First-principles data

Compound & Symmetry & System & Method & Remark & Result \\
\hline
NiAs-type NbS & P63/mmc & -2.25% uniaxial strain along [11-20], other dimensions held & r2SCAN meta-GGA & - & ⟨d$_{NN}$⟩ 2.508 Å; minimum first-shell distance around Nb 2.508 Å; first-shell Nb bond distance (max.) 2.510 Å \\
Nb11Ta & Cmmm & at 6 GPa & r2SCAN meta-GGA & doubtful: the k-mesh, or the interpolation on it, may be too coarse & lattice constant a 4.644 Å; cell length b 13.80 Å; minimum first-shell distance around Nb 2.807 Å; first-shell Nb bond distance (max.) 2.845 Å \\